Simulation summary

SnGe5Se3Te2S (Cm) was studied in LDA (remark: doubtful: it includes the strain energy of another functional's geometry), where its energy of mixing from SnGe5Se3Te3 and SnGe5Se3S3 in the Cm structure equals 9.764 meV/atom.